Crystal & Space group & System & Functional & Remark & Work function Φ [eV] \\
\hline
HfPt$_{2}$Au(110) & P4/mmm, #123 & 9.7 Å film & DFT-LDA & - & 5.12 \\
NbPdSi & Pnma & (110) surface, 6.5 Å film & r2SCAN meta-GGA & - & 4.18 \\
Zr$_{2}$Pt$_{3}$Si$_{4}$(110) & Cmce, #64 & 10.1 Å film & mBEEF & - & 4.71 \\
W$_{2}$CoPt(100) & I4/mmm, #139 & 3.8 Å film & EV93 & - & 4.03 \\
Sc$_{5}$S$_{6}$(010) & C2/m, #12 & 16.3 Å film & GGA-PBEsol & - & 3.48 \\
La$_{3}$FeGa$_{3}$Ge$_{2}$(10$\bar{1}$0) & P$\bar{6}$2m, #189 & 18.5 Å film & GGA-PBEsol & - & 3.02 \\
H$_{2}$V$_{2}$O$_{5}$(100) & C2/m, #12 & 17.9 Å film & GAM & - & 5.22 \\
YCo$_{2}$Si$_{2}$(100) & I4/mmm, #139 & 7.7 Å film & r2SCAN meta-GGA & - & 4.28 \\
AuSn5P4 & I4/mmm & (100) surface, 7.8 Å film & r2SCAN+SOC & - & 4.75 \\
Sr2NiO3Cl & P4/nmm & (100) surface, 5.7 Å film & HSE06 hybrid DFT & doubtful & 4.88 \\
V$_{2}$CoNi$_{2}$Si$_{4}$(11$\bar{2}$0) & P3m1, #156 & 3.8 Å film & GGA-PBEsol & - & 4.57 \\
MgZrAl & - & (10-10) film, about 14 Å thick (on the ordered crystal's own axes) & TASK & - & 3.62 \\
CaNiGa$_{2}$(110) & Cmcm, #63 & 3.7 Å film & SG4 & - & 3.18 \\
LaIrGe & - & (001) slab, about 10 Å thick (on the ordered crystal's own axes), with Sc for the outermost La & MS1 & - & 4.16 \\
BaRhIn$_{2}$ & - & (001) slab, about 8 Å thick & DFT-LDA & - & 3.86 \\
Bi$_{4}$Sb$_{2}$S$_{2}$Te$_{7}$ & - & Cd$_\text{Bi}$ (site 2 of 4) in a sheet, 12.5% Cd & r2SCAN+D3(BJ)-ATM & doubtful & 5.57 \\
Ta$_{2}$WMo$_{3}$N$_{4}$(110) & P4mm, #99 & 8.5 Å film & HSEsol & - & 3.71 \\
SrPtPdO$_{6}$(11$\bar{2}$0) & P312, #149 & 10.4 Å film & r2SCAN meta-GGA & - & 6.51 \\
Ta$_{6}$Nb & - & (100) slab, about 10 Å thick ({210} on the underlying cubic axes) & mBEEF & - & 4.08 \\
Mo$_{3}$InS$_{3}$(0001) & P6$_{3}$/m, #176 & 6.6 Å film & SCAN+rVV10 & doubtful & 4.59 \\
LuCu2Si2 & I4/mmm & (100) surface, 5.8 Å film & rev-vdW-DF2 & - & 4.48 \\
cementite-type Cr$_{3}$C(001) & - & 4.5 Å film & r2SCAN+rVV10 & - & 4.71 \\
Y$_{3}$NiAl$_{3}$Ge$_{2}$(10$\bar{1}$0) & P$\bar{6}$2m, #189 & 17.9 Å film & GAM & - & 3.06 \\
Heusler NbNi$_{2}$Sn(110) & - & 8.7 Å film & HSE12s & - & 4.58 \\